At the r²SCAN level, hexagonal BaCo2Ga6Al3 intermetallic (P6/mmm, no. 191) shows a density of 6.04 g/cm3, an energy relative to the most stable decomposition products of 24 meV per atom, an energy of cohesion of 3.66 eV per atom and a Fermi-level density of states of 0.12 per eV per atom.

According to r²SCAN, hexagonal yttrium scandium germanide (Y3Sc2Ge3) (P6_3/mcm, no. 193) has a density of 5.19 g/cm3, an energy of cohesion of 4.93 eV per atom and a Fermi-level density of states of 0.481 per eV per atom.